Q: What does DFT-PBE give for orthorhombic LaMnFe intermetallic in Imma?
A: The density ρ is 7.825 g/cc, the mean nearest-neighbour distance is 2.780 Å, the a-axis length is 5.217 Å, the unit-cell parameter b is 5.415 Å, the lattice parameter c is 7.502 Å and the mean distance between the iron site and the 12 closest atoms is 2.885 Å.

Task: estimate the DFT-PBE result for cubic Zn4Se3S in Pm-3m.
Answer: density ρ 5.888 g/cc, mean nearest-neighbour distance 2.654 Å, a-axis length 5.309 Å and mean distance between the zinc site and the 6 closest atoms 2.654 Å

Task: estimate the PBE+D3(BJ) result for Na2Ga2Se3Te in P3m1.
Answer: density ρ 4.633 g/cc, mean nearest-neighbour distance 2.615 Å, a-axis length 3.966 Å, lattice parameter c 14.47 Å and mean distance between the sodium site and the 4 closest atoms 2.945 Å

Q: What does DFT-PBE give for hexagonal BaIn2SbP in P6_3mc?
A: The density ρ is 5.220 g/cc, the mean nearest-neighbour distance is 2.907 Å, the a-axis length is 4.475 Å, the lattice parameter c is 19.07 Å and the mean distance between the barium site and the 6 closest atoms is 3.397 Å.

Q: What does DFT-PBEsol give for cubic RuCoAl2 intermetallic in Fm-3m?
A: The density ρ is 7.235 g/cc, the mean nearest-neighbour distance is 2.517 Å, the a-axis length is 5.813 Å and the mean distance between the cobalt site and the 8 closest atoms is 2.517 Å.

Task: estimate the DFT-PBEsol result for In4AsSb3 in P-43m.
Answer: density ρ 5.665 g/cc, mean nearest-neighbour distance 2.729 Å, a-axis length 6.412 Å and mean distance between the indium site and the 4 closest atoms 2.778 Å

Q: What does DFT-PBEsol give for hexagonal NbGa2 intermetallic in P6/mmm?
A: The density ρ is 8.151 g/cc, the mean nearest-neighbour distance is 2.633 Å, the a-axis length is 4.444 Å, the lattice parameter c is 2.767 Å and the mean distance between the gallium site and the 3 closest atoms is 2.566 Å.

Q: What does DFT-PBEsol give for HfPtS4 in P-4m2?
A: The density ρ is 7.680 g/cc, the mean nearest-neighbour distance is 2.533 Å, the a-axis length is 4.227 Å, the lattice parameter c is 6.074 Å and the mean distance between the platinum site and the 8 closest atoms is 2.588 Å.

Q: What does DFT-r2SCAN give for TiNbGe2Si2 in F222?
A: The density ρ is 6.261 g/cc, the mean nearest-neighbour distance is 2.586 Å, the a-axis length is 4.895 Å, the unit-cell parameter b is 8.496 Å, the lattice parameter c is 8.730 Å and the mean distance between the niobium site and the 10 closest atoms is 2.747 Å.

Q: What does DFT-PBE give for Pd2Fe3 in I4/mmm?
A: The density ρ is 9.431 g/cc, the mean nearest-neighbour distance is 2.527 Å, the a-axis length is 2.878 Å, the lattice parameter c is 16.17 Å and the mean distance between the iron site and the 12 closest atoms is 2.636 Å.

Task: estimate the DFT-PBE result for NiCdZn2O4 in Cm.
Answer: density ρ 5.719 g/cc, mean nearest-neighbour distance 2.011 Å, a-axis length 12.24 Å, unit-cell parameter b 3.359 Å, lattice parameter c 5.865 Å and interaxial angle β in the conventional cell 118.2 degrees

Q: What does DFT-r2SCAN give for ScCu2 in I4/mmm?
A: The density ρ is 6.390 g/cc, the mean nearest-neighbour distance is 2.658 Å, the a-axis length is 3.273 Å, the lattice parameter c is 8.347 Å and the mean distance between the scandium site and the 14 closest atoms is 2.887 Å.

Q: What does DFT-PBEsol give for triclinic SnGe2Te3 in P1 (P1 order with 56% unlike pairs)?
A: The density ρ is 6.474 g/cc, the mean nearest-neighbour distance is 2.883 Å, the a-axis length is 7.383 Å, the unit-cell parameter b is 7.395 Å and the lattice parameter c is 7.406 Å.

Q: What does DFT-PBEsol give for Al3GaN4 in P3m1?
A: The density ρ is 4.013 g/cc, the mean nearest-neighbour distance is 1.902 Å, the a-axis length is 3.130 Å, the lattice parameter c is 20.16 Å and the mean distance between the aluminum site and the 4 closest atoms is 1.899 Å.

Task: estimate the DFT-PBEsol result for Au4NiIn2Sn in Pmm2.
Answer: density ρ 13.04 g/cc, mean nearest-neighbour distance 2.724 Å, a-axis length 3.378 Å, unit-cell parameter b 4.306 Å, lattice parameter c 10.46 Å and mean distance between the nickel site and the 7 closest atoms 2.754 Å

Task: estimate the rVV10 result for Sn2SSe in Pmc21.
Answer: density ρ 5.258 g/cc, mean nearest-neighbour distance 2.721 Å, a-axis length 4.155 Å, unit-cell parameter b 4.526 Å, lattice parameter c 11.70 Å and mean distance between the tin site and the 3 closest atoms 2.768 Å